Formula	System	Theory	Remark	Result
amorphous indium gallium zinc oxide with an atomic ratio of In:Ga:Zn = 1:2:1	O atom (of a hydroxyl; neighbours In at 2.26 Å (which has 6 O), Zn at 2.34 Å (5 O), Zn at 2.42 Å (5 O), In at 2.64 Å (6 O); H at 0.968 Å; 0.97 Å from the defect) at interstitial H (charge -1; as a hydroxyl; nearest metals In at 2.5 Å, Zn at 2.6 Å, In at 2.7 Å, In at 2.7 Å and Zn at 2.8 Å)	DFT-r2SCAN	such values missed their lab check; a learned potential made the glass; it may ionize in a larger cell; metals trap two of the electrons, and in HSE06 such forms are almost never as stable as charge +1; includes a lasting rearrangement of the glass	oxygen-17 quadrupolar coupling C_Q -6.31 MHz; η (EFG) 0.43
amorphous indium zinc oxide with an atomic In:Zn ratio of 1:2	O atom (of a hydroxyl; neighbours Zn at 1.97 Å (which has 4 O), Zn at 2.13 Å (5 O), In at 2.41 Å (6 O); H at 0.972 Å; 0.97 Å from the defect) at interstitial H (charge -1; as a hydroxyl; nearest metals Zn at 2.5 Å, Zn at 2.5 Å, In at 2.7 Å, In at 2.9 Å and Zn at 3.0 Å)	DFT-r2SCAN	such values missed their lab check; a learned potential made the glass; it may ionize in a larger cell; metals trap two of the electrons, and in HSE06 such forms are almost never as stable as charge +1; includes a lasting rearrangement of the glass	oxygen-17 quadrupolar coupling C_Q -6.01 MHz; η (EFG) 0.43
am-InGaZnO₄	O atom (bonded to 3 In and 1 Zn; 2.33 Å from the defect) at an O vacancy holding one H (charge -1; as H on metal; the missing O was bonded to 3 In; nearest metals In at 1.7 Å, In at 1.8 Å, In at 2.2 Å, Zn at 3.1 Å and In at 3.2 Å)	HSE06 on r2SCAN geometries	such values missed their lab check; a learned potential made the glass; it may ionize in a larger cell; metals trap two of the electrons, and in HSE06 such forms are almost never as stable as charge +1	oxygen-17 quadrupolar coupling C_Q -2.57 MHz
amorphous gallium zinc oxide with an atomic Ga:Zn ratio of 5:1	O atom (bonded to 2 Ga and 1 Zn; 3.31 Å from the defect) at an O vacancy (charge 0; the missing O was bonded to 3 Ga; nearest metals Ga at 1.6 Å, Ga at 1.7 Å, Ga at 2.1 Å, Zn at 2.8 Å and Ga at 3.0 Å)	LAK on r2SCAN geometries	such values missed their lab check; a learned potential made the glass	oxygen-17 quadrupolar coupling C_Q 4.26 MHz